First-principles data

hydroxylated (-111) surface of monoclinic HfO2 with terminal and bridging OH coverages of 2.3 and 2.3 nm⁻², respectively, reaction O-H* + HfCl4 → O-HfCl3* + HCl at a full inhibitor layer of (dimethylamino)trimethylsilane (bound by SiMe3(NMe2) + H* → SiC3H9* + C2H7N; 3.1 per nm²), less one molecule per cell,, 1.31 nm² cell by HSE06-D3(BJ)//r²SCAN+rVV10 (remark: not checked against measurements; from a constrained structure, not a true saddle; the reference layer relaxed to a lower form) => ETS relative to the separated reactants -1.37 eV, ΔE‡ (from the adsorbed state) 1.44 eV, transition-state energy difference between the inhibited and uninhibited surfaces (inhibited − uninhibited, each at its best site) 1.29 eV